DFT results

ZrHfSi2 (space group Pmc2_1)
functional: r²SCAN
remark: doubtful: it includes the strain energy of another functional's geometry
E_form: -0.92 eV per atom

NbAlO4 (010) (space group Pbcn), 5.6 Å film
functional: PBE0
EA: 2.69 eV